Formula & Space group & System & Method & Longest distance from Ni to its first shell of neighbours [Å] & Mean transverse strain [%] \\
\hline
Pt2Mo-type VNi2 & Immm & +2% uniaxial strain along [001] & r²SCAN & 2.571 & -0.571 \\